First-principles data

GaAlNP in No. 25, (001) plane strained biaxially by +1%, remaining dimensions unchanged
functional: PBE
strain energy Es: 2.371 meV atom⁻¹
average in-plane normal stress (+ tensile, − compressive): 2.494 GPa

Fe3Co2Mn in No. 123, -3% (001) biaxial strain
functional: PBE
remark: doubtful
strain energy Es: 14.07 meV atom⁻¹

PbGeSSe in Pmc21, -0.5% biaxial strain in the (010) plane
functional: PBEsol
strain energy Es: 0.310 meV atom⁻¹
average in-plane normal stress (+ tensile, − compressive): -0.364 GPa

Y3Sc2AlN6 in No. 156, -1% (0001) biaxial strain
functional: PBE
strain energy Es: 3.316 meV atom⁻¹
average in-plane normal stress (+ tensile, − compressive): -4.155 GPa

stannite Cu2CdSiTe4 in I-42m, +0.8% uniaxial strain along [110]
functional: PBEsol
strain energy Es: 0.248 meV atom⁻¹

Bi3Sb in No. 6, +2.25% strain along the [001] axis, no transverse cell relaxation
functional: PBEsol
strain energy Es: 3.203 meV atom⁻¹
σ_uniaxial (tensile > 0): 1.402 GPa

SnGe2SeTe2 in No. 44, +2.4% (001) biaxial strain
functional: MACE-MPA-0 (machine-learned potential)
strain energy Es: 7.443 meV atom⁻¹
average in-plane normal stress (+ tensile, − compressive): 1.720 GPa

gamma-Mg2GeO4, +2% (110) biaxial strain
functional: rigid-ion Morse (force field)
strain energy Es: 8.080 meV atom⁻¹
average in-plane normal stress (+ tensile, − compressive): 6.080 GPa